hydroxylated α-cristobalite SiO$_2$(101) (4.9 OH/nm², single silanols), etch step (*CH2)(*O)2SiF + HF(g) + NH3(g) → (*CH2)(*O)SiF2 + *OH + NH3(g) (HF breaking the Si-O back bond, with NH3 as the proton's relay; CH2 in place of one of the site's O neighbours), 1.63 nm² supercell / HSE06-D3(BJ)//r2SCAN+rVV10 (remark: not checked against measurements; a lower adsorbed state, with the proton already passed, may exist) / total binding energy of the two coadsorbed reactants relative to the free molecules and surface (negative if bound) -1.47 eV